formula & system & theory & result \\
\hline
otherwise unpassivated GaSb(110) surface & reaction Cl* + H* → HCl(g) (recombinative desorption) at two top atoms that face each other across a trough (Ga-Cl and Sb-H), 1.58 nm² cell & r2SCAN+rVV10 & transition-state interatomic distance of the Cl–H bond made in the reaction 1.58 Å; TS bond length of the Sb–H bond that is cleaved 2.02 Å; TS bond length of the Ga–Cl bond that is cleaved 2.50 Å; minimum possible magnitude of the imaginary frequency at the saddle point 418 cm^-1 \\
AlN(000-1) under H coverage & reaction SiH2Cl2(g) + H* → SiH2Cl* + HCl(g) (exchange with a surface group; the molecule's Cl atom bonds to the surface group's H atom, and the rest of the molecule stays on the surface) at a surface N atom, H on three top atoms in four, 1.00 nm² cell & r2SCAN+rVV10 & TS bond length of the new Cl-H bond 1.65 Å; TS bond length of the scissile Si-Cl bond 2.84 Å; TS bond length of the scissile N-H bond 1.32 Å; lower limit on νi of the TS imaginary mode 979 cm^-1 \\